Simulation summary

## Si (space group Fd-3m), As on Si's site at the extrinsic stacking fault on (111), charge 0, with its carrier, as in a heavily doped crystal
r2SCAN (VASP) results
remark: not checked against measurements
E_seg at the site nearest the fault plane, negative for binding: 0.007 eV
minimum segregation energy among sites near the fault, negative if attractive: -0.011 eV

## bare tungsten(110), reaction Hf(NEtMe)4 → C12H31HfN4* + H* (by C-H scission; Hf(NEtMe)4 = tetrakis(ethylmethylamido)hafnium) at a full inhibitor layer of (dimethylamino)trimethylsilane (bound by SiMe3(NMe2) → SiC5H14N* + ½ H2; 2.0 per nm²), less one molecule per cell,, lateral cell area 1.48 nm², under 10 Pa of gas
transition-state theory on rev-vdW-DF2//r2SCAN+rVV10 results
remark: not checked against measurements; with estimated vibrations
Arrhenius activation energy of the surface reaction starting from the adsorbed state at 250 °C: 0.43 eV
log10 of the rate constant from the adsorbed state in s⁻¹ at 250 °C: 9.0
log10(k_rev/s⁻¹) at 250 °C: -1.9
log10 of the reaction probability per surface collision at 250 °C: 0.0

## amorphous Al₂O₃/amorphous InGaZn₄O₇ heterostructure, In atom (bonded to 5 O at 2.04 to 2.50 Å; 4.6 Å into the amorphous InGaZn4O7 from the interface) in a stack
PBEsol ΔSCF on HSE06 geometries results
remark: atoms' shifts narrowly missed their lab check; one small model of the interface
In 3d chemical shift from the average binding energy in the bulk-like region of the amorphous InGaZn₄O₇: 0.37 eV
In 3d binding-energy shift in the initial-state approximation, referenced to the mean line inside the amorphous InGaZn₄O₇ layer: 0.38 eV
final-state contribution to the In 3d core-level shift relative to the mean line inside the amorphous InGaZn₄O₇: -0.01 eV

## thermal ALD of Rh on Rh(111) from Rh(cod)Cp, then O2, then NH3, doses: 10 Pa for 2 s then 100 Pa for 10 s then 100 Pa for 10 s, with 5 s purges, cod: 1,5-cyclooctadiene
a mean-field microkinetic model on rev-vdW-DF2 (worse than guessing on published processes) results
remark: this model missed its lab check; the model has no sink for the precursor's carbon, so any that stays limits growth; the precursor may go on decomposing, so the real window may end far lower; the film may be impure
bottom of the ALD process temperature window, scan of 50–400 °C: 200 °C

## MoCl₅/N₂H₄ thermal ALD process for Mo on Mo(110), doses: 10 Pa for 2 s then 100 Pa for 10 s, with 5 s purges
a mean-field microkinetic model on optB88-vdW//rev-vdW-DF2 (worse than guessing on published processes) results
remark: this model missed its lab check; saturation is unsure, as dense layers rebuild the surface; no growth of Mo, with solid MoCl2 favoured; that may be false, as this functional puts deposition too far uphill; not yet steady
net Mo growth per cycle at 100 °C: 0.00 atoms/nm²

## interface-adjacent O vacancy for o-Hf₀.₅Zr₀.₅O₂(100) on a-SiO₂, 1.8 Å into orthorhombic Hf₀.₅Zr₀.₅O₂ from interface 1, site bonded to 2 Hf + 1 Zr
DFT-HSE06 results
remark: one site in one model
total spin magnetisation in charge state 0: 0.00 μ_B
smallest Zr-Hf spacing across the vacancy for defect charge 0: 3.40 Å

## (303̄4) twin boundary in WC-type MoP
DFT-PBEsol results
remark: not checked against measurements
γGB: 1.448 J/m2

## gaseous AsHI⁻, singlet, anion of: hydridoiodoarsenic
ωB97X-D3(BJ) results
ZPE: 0.190 eV

## gaseous MnCl(CO)⁺, sextet, cation of: carbonylchloromanganese
ωB97X-D3(BJ) results
distance between Mn and Cl: 2.108 Å
distance between Mn and C: 2.245 Å
C–Mn–Cl interatomic angle: 179 °

## initially bare AlN(10-10), after adsorbing 4.3 HBr per nm², 0.93 nm² cell
r2SCAN+rVV10 results
mean QTAIM (Bader) atomic charge in the starting surface, surface Al subsequently bonded to 1 added Br: 2.43 e
Q_Bader (mean, after modification) of surface Al bonded to 1 added Br: 2.48 e
initial mean bond distance to back-bonded N neighbors, intact bonds, for surface Al that takes up 1 added Br: 1.810 Å
⟨d(Al–N)⟩ of the intact back bonds after modification for surface Al bonded to 1 of the added Br atoms: 1.883 Å

## gaseous AlH(OH), name: hydrido(hydroxo)aluminium
ωB97M-V//ωB97X-D3(BJ) results
cation relaxation energy (E_relaxed − E_neutral geometry): -0.87 eV
energy change on structural relaxation of the anion after vertical electron attachment: -0.26 eV

## Cl-doped Σ3 (111)[11̄0] coherent twin grain boundary of fcc Cu, boundary loaded with 1.51 solute atoms per nm²
DFT-PBEsol results
remark: the same calculation in r2SCAN missed its lab check; the solute's site lies off the boundary plane
lowest segregation energy E_seg,min with respect to the most stable solute site in bulk Cu (negative if bound): 0.00 eV

## the second transition state in the aqueous cleavage of the Si-N bond of Si(NH2)-NH at a corner of the cage Si4(NH)6, whose other corners bear H (a cluster model of silicon nitride) by HF2⁻, 3 further explicit waters, etchant at 1 mol/L, associative path; at this point: Si-N breaks
B3LYP-D4/C-PCM results
Si–N distance to the leaving group: 2.490 Å
magnitude of the imaginary wavenumber: 133 cm-1

## clean (0001) surface of ruthenium, surface Ru atom (bonded to 9 Ru, and to C of the adsorbate; 0.1 Å above the adsorbate-free surface's top heavy atom; one of 2 alike) beside intact adsorbed CF2, adsorbate coverage of 0.99 per nm²
r2SCAN ΔSCF on r2SCAN+rVV10 geometries results
remark: its lab check passed, but had no case like this
Ru 3d5/2 binding energy (referenced to the Fermi level, calibrated to one measured line): 279.69 eV
Ru 3d5/2 binding energy shift relative to the substrate peak: -0.31 eV
initial-state contribution to the Ru 3d5/2 core-level shift relative to the substrate peak: -0.29 eV
final-state contribution to the Ru 3d5/2 core-level shift relative to the substrate peak: -0.02 eV

## amorphous In-Ga-Zn oxide (In:Ga:Zn = 3:1:1), Ga atom (neighbours O at 1.86, 1.87, 1.88 and 1.89 Å; nearest metal Ga at 2.98 Å; 3.97 Å from the defect) at an O vacancy holding one H (charge 0; as H on metal; the missing O was bonded to 2 In, 1 Ga and 1 Zn; nearest metals In at 2.0 Å, In at 2.1 Å, In at 2.5 Å, Zn at 2.6 Å and Ga at 3.2 Å)
DFT-r2SCAN results
remark: a learned potential made the glass; this form is never the stable one in HSE06
site-projected s spin magnetisation (PAW sphere): 0.003 electrons
p-projected spin density integrated over the atomic PAW sphere: 0.004 electrons
d-orbital spin population in the atom's PAW sphere: 0.002 electrons

## wurtzite GaN, Au_Ga center, μ_tot(q = 0) = 2 μB, μ_tot(q = -1) = 1 μB
DFT-HSE06 results
remark: such values missed their lab check
relaxation energy in charge state 0, from the equilibrium geometry of charge state -1: 0.44 eV
SHR in charge state 0, from the geometry of charge state -1: 16
ħω_eff, charge state q = 0, along the 0/-1 configuration coordinate: 20 meV
relaxation energy in charge state -1, from the equilibrium geometry of charge state 0: 0.45 eV
SHR in charge state -1, from the geometry of charge state 0: 16
ħω_eff, charge state q = -1, along the 0/-1 configuration coordinate: 21 meV

## reaction Ni(CH₂CHCH₂)₂(g) + 2 SiH₃N(CH₃)₂(g) → NiSi₂(s) + 2 CH₃NCH₂(g) + 3 C₂H₂(g) + 6 H₂(g)
CCSD(T) with measured sublimation enthalpies and rev-vdW-DF2's formation energy of the solid results
enthalpy of reaction at 298 K: 6.48 eV

## bond cleavage in Mo(NH₂)I₃* yielding Mo(NH)I₃* and H* on the Mo/N-terminated (001) facet of β-phase Mo₂N
harmonic transition-state theory on rev-vdW-DF2 results
remark: this method missed its lab check on barriers; the program warned about an electronic state; close to its periodic image, so may depend on the cell's size
log10 of the forward rate constant in s⁻¹ at 200 °C: 0.1
log10 of the forward rate constant in s⁻¹ at 300 °C: 2.5
log10 of the forward rate constant in s⁻¹ at 400 °C: 4.2

## splitting of chemisorbed AlCl₄ into adsorbed AlCl₃ and a chlorine adatom on Al-terminated θ-CuAl₂(001)
RPBE//rev-vdW-DF2 results
remark: this method puts whole depositions too far uphill
reaction energy with each species adsorbed separately: -0.23 eV

## the aqueous cleavage of the Ga-O bond of Ga(OH)2(H2O)-OSi(OH)3 (a cluster model of a silicate of Ga) by HF with H3O⁺, 3 further explicit waters, etchant at 1 mol/L, its parts already together, a path on which the metal first binds the new group
PBE0-D3(BJ)/SMD//B3LYP-D4 results
remark: this method missed its lab check; the metal has fewer neighbors than in many solids, so may react far more easily than its film; the metal may hold too few waters; ωB97M-V's barriers on metals are below measured ones; forms with a further bridge, which can be much lower, were left out
Δ‡G at 25 °C (greatest increase from the reactants or any preceding local minimum): 36.3 kJ mol⁻¹
decadic logarithm of the Eyring–Polanyi rate per bond in s⁻¹ at 25 °C with the pre-formed etchant complex at 1 mol dm⁻³: 6.4

## amorphous indium gallium oxide (In:Ga = 1:5 in atomic ratio) with interstitial hydrogen, site-averaged value
DD-PBE0 results
remark: a learned potential made the glass; not checked against measurements; a larger cell would probably lower r2SCAN's barrier at some sites
minimum barrier for a single hop converting M–H to hydroxyl, q = -1: 1.31 eV

## amorphous indium gallium zinc oxide with an atomic ratio of In:Ga:Zn = 2:2:1, 98 O atoms, pristine, quenched model 5
DFT-r2SCAN results
remark: not checked against measurements; a learned potential made the glass
average initial-state O 1s binding energy shift of the 3 atoms bonded to 2 In and 2 Zn, relative to the average over all O atoms: -0.07 eV
mean O 1s core-level binding-energy shift in the initial-state approximation for the 3 sites bonded to 3 In, with respect to the mean of all O sites: -0.32 eV
average initial-state O 1s binding energy shift of the 6 atoms bonded to 3 In and 1 Ga, relative to the average over all O atoms: 0.02 eV
average initial-state O 1s binding energy shift of the 4 atoms bonded to 3 In and 1 Zn, relative to the average over all O atoms: 0.14 eV
average initial-state O 1s binding energy shift of the 14 atoms bonded to 1 In and 2 Ga, relative to the average over all O atoms: 0.07 eV
avg. O 1s ΔBE vs. overall mean (initial state, 5 sites bonded to 1 In + 2 Ga + 1 Zn): 0.33 eV

## Hf₀.₅Zr₀.₅O₂:Mg (Pca2₁, 3.12% cation-site substitution, 1.56% of O sites vacant for charge balance), (001) film, εxx = εyy = -2%, single SQS cell (Zr₁₆Hf₁₅MgO₆₃)
DFT-PBEsol results
remark: not checked against measurements
theoretical energy band gap (counting any defect levels): 3.71 eV

## tetragonal SrTiO3 (space group I4/mcm), Y on Ti's site, charge -1, atom: Ti with 6 O at 1.85 to 2.01 Å, 3.9 Å from the defect
HSE06 ΔSCF on r2SCAN geometries results
remark: such values missed their lab check, which had only other elements
Ti 2p core-level binding energy shift from the defect-free crystal: -0.11 eV

## V_O+2F near the interface of a-SiO₂ on a-InGaZnO₄ (model 2), distance from interface 1 into the amorphous SiO₂: 5.7 Å
DFT-HSE06 results
remark: one site in one model; not checked against measurements
E_reaction (passivation, F₂ reservoir) at EF = E_midgap of amorphous InGaZnO₄, negative for exothermic: -8.29 eV
passivation energy from 2 HF with H₂ as by-product, negative when exothermic, Fermi level mid-gap in amorphous InGaZnO₄: -2.48 eV

## the gas-phase ion-pair formation e⁻ + BCpCl2 → BCpCl⁺ + Cl⁻ + e⁻
CCSD(T)//ωB97X-D3(BJ) results
remark: not checked against measurements
thermochemical reaction threshold ΔE(0 K): 6.56 eV

## cubic MgO (space group Fm3̄m), pure shear stress on the (110) plane in the [001] direction
DFT-r2SCAN results
remark: past the first instability in r2SCAN
minimum eigenvalue of the acoustic tensor at 31.5% shear strain: -2.7 GPa

## low-density amorphous InGaZnO₄ (4.75 g/cm³), O atom (bonded to 1 In, 1 Ga and 1 Zn at 1.83 to 2.09 Å) (the lower in coupling of 2 such), pristine, quenched model 7
DFT-r2SCAN results
remark: such values missed their lab check; a learned potential made the glass
¹⁷O quadrupolar coupling constant C_Q: 4.09 MHz
quadrupolar asymmetry: 0.75

## SiO₂ (amorphous, surface OH: 4.1 nm⁻²), band of the skeletal bend at N bonded to two C and Hf (mixed with the skeletal bend at Hf bonded to five C, two N and O; one mode per cell) at the reacting site before the step O-H* + O-Hf(C5H5)(NMe2)2* → (O)2Hf(C5H5)(NMe2)* + HNMe2 (earlier: HfCp(NMe2)3 binds at O-H and loses NMe2 as HNMe2), supercell cross-section 1.5 nm²
r2SCAN+rVV10 results
remark: such values missed their lab check in r2SCAN+rVV10; one small patch, and a learned potential made the glass; less sure, as it couples to atoms that were held
band position (harmonic approximation): 315 cm-1
harmonic frequency with H replaced by D: 280 cm-1

## zinc-blende-type GaN alloyed with Er at a cation fraction of 8.33%, unstressed, disorder represented by a single Ga₄₄Er₄N₄₈ quasirandom cell
r2SCAN+rVV10 results
Q_Bader(Ga), mean: 1.64 e
Q_Bader(Er), mean: 1.91 e
Q_Bader(N), mean: -1.66 e

## dissociation step *CH₂CH → *CH₂ + *CH on the (110) facet of NiAl terminated by both Al and Ni
r2SCAN+rVV10//rev-vdW-DF2 results
remark: not checked against measurements
reaction energy with each species adsorbed separately: 0.48 eV

## wurtzite Al0.75Sc0.25N with Hf on 8.33% of the cation sites and C on 8.33% of the anion sites, stress-free, one quasi-random Al32Sc12Hf4C4N44 cell
DFT-PBEsol results
clamped static relative permittivity perpendicular to the c axis: 10.50
static dielectric constant along c at fixed strain: 16.84